NiZnP₂(021) surface in Cmcm, spin-restricted / DFT-r2SCAN / work function: 4.83 eV
WNiB in Pnma, (112) surface, no spin / DFT-r2SCAN / work function: 4.99 eV
MgCoNi(103) surface in Imma / DFT-r2SCAN / work function: 4.11 eV
Mn4Rh3Pt in R-3m, (01-15) surface / DFT-r2SCAN / work function: 4.22 eV
Co₂Pd₄P(112) surface in P4/mmm / DFT-r2SCAN / work function: 4.85 eV
TiW4Si3 in I4/mcm, (110) surface / DFT-r2SCAN / work function: 4.85 eV
Mo₄CH₂(101) surface in Pbam / DFT-r2SCAN / work function: 4.34 eV
Zr3Os3Si2B in P-62m, (10-10) surface / DFT-r2SCAN / work function: 4.12 eV
LuCoC(100) surface in P2₁/c, spin-restricted / DFT-r2SCAN / work function: 2.51 eV
Ru₂MnAl(110) surface in Fm3̄m / DFT-r2SCAN / work function: 4.60 eV
Zr₂AlN MAX phase(101̄2) surface / DFT-r2SCAN / work function: 3.39 eV
TiIn(201) surface in P4/mmm / DFT-PBEsol / work function: 4.00 eV
Ti₄O(041) surface in Cmce / DFT-PBEsol / work function: 4.01 eV
FeNiSbAs(102̄) surface in P2₁/m / DFT-r2SCAN / work function: 4.88 eV
HfZn3 in P63/mmc, (10-10) surface / DFT-r2SCAN / work function: 4.37 eV
ZrRh₄Ir(131) surface in Cmmm / DFT-r2SCAN / work function: 4.70 eV
Li₂Mg₃VMo₆N₁₂(112̄0) surface in P3̄1m / DFT-r2SCAN / work function: 3.65 eV
V₂Cr₂C₃(101̄7) surface in R3̄m / DFT-r2SCAN / work function: 4.35 eV
VMo in Fd-3m, (311) surface / DFT-r2SCAN / work function: 3.97 eV
W2O3 in R-3c, (0001) surface / DFT-r2SCAN / work function: 4.48 eV
Li4Pm2TlAl in R-3m, (11-20) surface / DFT-r2SCAN / work function: 3.03 eV
MgBe8C3N2 in I-4m2, (001) surface / DFT-r2SCAN / work function: 2.94 eV
WRuSi(111) surface in Pnma / DFT-r2SCAN / work function: 4.65 eV
SnGeTe₃(0001) surface in P3̄1m / r2SCAN+rVV10 / work function: 4.91 eV
Ba2Sb in I4/mmm, (103) surface / r2SCAN+rVV10 / work function: 1.84 eV
Hf₃TiN(001) surface in C2/m / DFT-r2SCAN / work function: 4.01 eV
MgTi₄Mn₂(213̄7) surface in R3̄m / DFT-r2SCAN / work function: 3.41 eV
Co₃NiPt₄(201) surface in P4/mmm / DFT-r2SCAN / work function: 5.05 eV
Ra₂Ge(211) surface in Fm3̄m / DFT-r2SCAN / work function: 2.26 eV
Fe₂Al₂Ge(001) surface in I4/mmm / DFT-r2SCAN / work function: 3.34 eV
Co₂Rh(203) surface in Pnma / DFT-r2SCAN / work function: 4.87 eV
ZnGeSb₂(011) surface in Pmma / r2SCAN+rVV10 / work function: 4.22 eV